{"formula": "clean W(110) surface", "case": "reaction [C6H5N]H* + AlMe2(OiPr) → [C6H5N]AlMe(OiPr)* + CH4 (AlMe2(OiPr) = isopropoxodimethylaluminium) at a full inhibitor layer of aniline (bound by aniline → C6H6N* + ½ H2; 2.7 per nm²), at a gas pressure of 10 Pa, in a 1.48 nm² simulation cell", "xc": "transition-state theory on rev-vdW-DF2//r²SCAN+rVV10", "remark": "not checked against measurements; with estimated vibrations", "log10 of net reaction events per site per second at 150 °C, disregarding competing reactions": -4.3, "log10 of net reaction events per site per second at 250 °C, disregarding competing reactions": -4.0, "log10 of net reaction events per site per second at 350 °C, disregarding competing reactions": -3.8}
{"formula": "hydroxylated monoclinic ZrO2(-111), with 4.5 bridging OH per nm², carrying the product of Mo(PhEt)2 → Mo(PhEt)* + PhEt", "case": "reaction Mo(PhEt)* + H2 → Mo(H2)* + PhEt (with the co-reactant's H-H bond parted), lateral cell area: 1.33 nm²", "xc": "rev-vdW-DF2//r²SCAN+rVV10", "remark": "not checked against measurements; a lower path may exist; a spin crossing wasn't calculated; the precursor's own reaction is doubtful; the products lie above the transition state; the saddle covers only an earlier part of the step", "E_TS − E(separated reactants) [eV]": 0.06}